DFT results

Formula	Case	Functional	Remark	Result
(101) face of α-cristobalite (SiO2) bearing 4.9 single silanols (≡Si–OH) per square nanometre	reaction O-Ge(OEt)3* + NH3 → O-Ge(NH2)(OEt)2* + EtOH (co-reactant's ligand exchange; following O-H* + Ge(OEt)4 → O-Ge(OEt)3* + EtOH; the grafted Ge is bonded to one O of the surface), lateral cell size 1.63 nm²	transition-state theory on rev-vdW-DF2//r2SCAN+rVV10	r2SCAN+rVV10 missed its lab check on barriers; a higher saddle may lie on the way; the products lie above the transition state	base-10 log of the elementary-step rate constant, in s⁻¹, from the adsorbed initial state at 300 °C 5.1; base-10 log of the elementary-step rate constant, in s⁻¹, from the adsorbed initial state at 400 °C 6.0
Zn GB diffusion, Σ5 (001) twist boundary in fcc Cu	-	RPBE	the same calculation in r2SCAN missed its lab check	segregation energy, E_seg, with respect to the most stable bulk site in Cu (negative for attraction) -0.11 eV
an extra Ca atom in amorphous La2Si2O7	charge +2, Fermi level at mid-gap, mean over cells' lowest sites	DFT-r2SCAN	not checked against measurements; a learned potential made the glass	dissolution energy relative to bulk Ca -4.42 eV; dissolution energy with respect to a free Ca atom -6.52 eV
reaction H2* + Cl* → HCl* + H* on Si-terminated Mo3Si(110) precovered with 8.9 Cl per nm²	lateral cell area: 1.35 nm²	RPBE//rev-vdW-DF2	not checked against measurements; the layer rearranges into a higher form than its reference, and a lower one may exist	reaction energy for separately adsorbed reactants and products -1.05 eV